the gas-phase ligand exchange Ni(dmap)2 + Si2H6 → NiH(dmap) + CH3N(CH3)CH2CH(CH3)OSiH2SiH3, dmap: 1-dimethylamino-2-propoxide by PBE0-D3(BJ)//ωB97X-D3(BJ) (remark: not checked against measurements) => enthalpy of the activated complex at 298 K relative to the separated-reactant asymptote (triplet route, elementary step 2 of 2) -5.3 kJ/mol
gas-phase oxygen transfer Ru(cymene) + N2O → RuO(cymene) + N2, cymene: p-cymene by r2SCAN-D4//ωB97X-D3(BJ) (ωB97X-V for some structures) (remark: the same calculation in ωB97M-V missed its lab check on activation energies; a far lower saddle may exist) => enthalpy of the activated complex at 298 K relative to the separated-reactant asymptote (triplet route, elementary step 1 of 2) -49.9 kJ/mol
gas-phase formation of MoO₂ClI and BCl₂I from MoO₂I₂ and BCl₃ via ligand exchange by PBE0-D3(BJ)//ωB97X-D3(BJ) (remark: not checked against measurements; a lower saddle may exist) => 298 K enthalpy of the transition structure for elementary step 2 of 2 on the singlet PES relative to infinitely separated reactants 57.5 kJ/mol
gas-phase formation of Ir(CH₃)₂F₄ and Al(CH₃)₂F from Ir(CH₃)F₅ and Al(CH₃)₃ via ligand exchange by PBE0-D3(BJ)//ωB97X-D3(BJ) (remark: not checked against measurements; DFT didn't confirm the whole path; strong spin-orbit coupling is left out) => H(TS) − H(separated reactants) at 298 K, quartet path, step 2 of 2 -259.5 kJ/mol
Pt(CH₃)₂(cod) + SiHCl₃ → Pt(SiCl₃)(CH₃)(cod) + CH₄ in the gas phase (cod = 1,5-cyclooctadiene), cod: 1,5-cyclooctadiene by PBE0-D3(BJ)//ωB97X-D3(BJ) (remark: not checked against measurements) => 298 K enthalpy of the transition structure for elementary step 2 of 2 on the singlet PES relative to infinitely separated reactants 23.0 kJ/mol
gas-phase formation of B(CH₂CH₃)₂(CH₃) and Zn(C₂H₅)(CH₃) from B(CH₂CH₃)(CH₃)₂ and Zn(C₂H₅)₂ via ligand exchange by PBE0-D3(BJ)//ωB97X-D3(BJ) (remark: not checked against measurements) => 298 K enthalpy of the transition structure for elementary step 1 of 2 on the singlet PES relative to infinitely separated reactants 9.6 kJ/mol
the gas-phase oxidative addition Rh(EtCp) + PH3 → RhH(EtCp)(PH2) by PW6B95-D3(BJ)//ωB97X-D3(BJ) (remark: the same calculation in ωB97M-V missed its lab check on activation energies) => enthalpy of the activated complex at 298 K relative to the separated-reactant asymptote (triplet route, elementary step 2 of 2) -113.6 kJ/mol
the gas-phase oxygen transfer RuH2(PF3)3 + N2O → RuH2(O)(PF3)3 + N2 by PBE0-D3(BJ)//ωB97X-D3(BJ) (remark: the same calculation in ωB97M-V missed its lab check on activation energies; a far lower saddle may exist) => enthalpy of the activated complex at 298 K relative to the separated-reactant asymptote (triplet route, elementary step 2 of 2) 142.0 kJ/mol
the gas-phase ligand exchange Ru(EtCp)(dmpd) + AlCl3 → Ru(EtCp)Cl + Al(dmpd)Cl2, dmpd: 2,4-dimethylpentadienyl by ωB97M-V//ωB97X-D3(BJ) (remark: not checked against measurements) => 298 K enthalpy of the transition structure for elementary step 1 of 2 on the singlet PES relative to infinitely separated reactants -36.7 kJ/mol
PtH(CH₃)(cod)(g) + AlH₃(g) → PtH₂(cod)(g) + AlH₂(CH₃)(g), cod: 1,5-cyclooctadiene by PBE0-D3(BJ)//ωB97X-D3(BJ) (remark: not checked against measurements; one step's saddle wasn't found in DFT) => 298 K enthalpy of the transition structure for elementary step 1 of 2 on the singlet PES relative to infinitely separated reactants -70.1 kJ/mol
gas-phase formation of Pt(CH₃)F₅ and In(CH₃)₂F from PtF₆ and In(CH₃)₃ via ligand exchange by ωB97M-V//ωB97X-D3(BJ) (remark: not checked against measurements; one step's saddle wasn't found in DFT; strong spin-orbit coupling is left out) => enthalpy of the activated complex at 298 K relative to the separated-reactant asymptote (triplet route, elementary step 2 of 2) -378.1 kJ/mol
gas-phase formation of BBr₂Cl and Al(CH₃)₂Br from BBr₃ and Al(CH₃)₂Cl via ligand exchange by ωB97M-V//ωB97X-D3(BJ) (remark: not checked against measurements) => 298 K enthalpy of the transition structure for elementary step 2 of 2 on the singlet PES relative to infinitely separated reactants -29.8 kJ/mol
vapor-phase conversion of NiCl₂ into Ni(NH₂)₂Cl₂ via N₂H₄ oxidative addition by PBE0-D3(BJ)//ωB97X-D3(BJ) (remark: the same calculation in ωB97M-V missed its lab check on activation energies; spin-contaminated) => enthalpy of the activated complex at 298 K relative to the separated-reactant asymptote (triplet route, elementary step 2 of 2) 82.4 kJ/mol
gas-phase reaction Hf(CH3)2Cp2 + SiCl(OSiH3)3 → Hf(CH3)2CpCl + Si(OSiH3)3(cyclo[CHCHCHCHCH]), second reactant: a molecular model of a chloride; surface modeled: silica by ωB97M-V//ωB97X-D3(BJ) (remark: not checked against measurements) => 298 K enthalpy of the transition structure for elementary step 2 of 2 on the singlet PES relative to infinitely separated reactants 137.7 kJ/mol
the gas-phase ligand exchange SnCl4 + BBr3 → SnBrCl3 + BBr2Cl by r2SCAN-D4//ωB97X-D3(BJ) (remark: not checked against measurements; part of the path wasn't followed, so the barrier may be higher) => ΔH‡(298 K) from separated reactants on the singlet surface 44.5 kJ/mol
gas-phase ligand exchange Rh(EtCp)(CO)2 + Al(CH3)3 → Rh(CH3)(CO)2 + Al(EtCp)(CH3)2 by PW6B95-D3(BJ)//ωB97X-D3(BJ) (remark: not checked against measurements; one step's saddle wasn't found in DFT) => 298 K enthalpy of the transition structure for elementary step 1 of 2 on the singlet PES relative to infinitely separated reactants 74.4 kJ/mol
Pt(acac)2 + BCl₃ → Pt(acac)Cl + BCl₂OC(CH₃)(CHC(CH₃)(O)) (gas phase), acac: acetylacetonate by PBE0-D3(BJ)//ωB97X-D3(BJ) (remark: not checked against measurements) => 298 K enthalpy of the transition structure for elementary step 1 of 2 on the singlet PES relative to infinitely separated reactants 30.4 kJ/mol
protonolysis reaction Ta(CH₃)₃Cl₂(g) + N₂H₄(g) → Ta(NH₂NH)(CH₃)₃Cl(g) + HCl(g) by ωB97M-V//ωB97X-D3(BJ) (remark: this method missed its lab check on activation energies; one step's saddle wasn't found in DFT) => 298 K enthalpy of the transition structure for elementary step 2 of 2 on the singlet PES relative to infinitely separated reactants -3.2 kJ/mol
gas-phase protolysis Pt(CH3)2(cod) + PH3 → Pt(CH3)(PH2)(cod) + CH4, cod: 1,5-cyclooctadiene by ωB97M-V//ωB97X-D3(BJ) (remark: this method missed its lab check on activation energies) => 298 K enthalpy of the transition structure for elementary step 1 of 2 on the singlet PES relative to infinitely separated reactants 89.5 kJ/mol
gas-phase formation of WO₂BrCl and BBr₂Cl from WO₂Cl₂ and BBr₃ via ligand exchange by r2SCAN-D4//ωB97X-D3(BJ) (remark: not checked against measurements) => 298 K enthalpy of the transition structure for elementary step 2 of 2 on the singlet PES relative to infinitely separated reactants 25.2 kJ/mol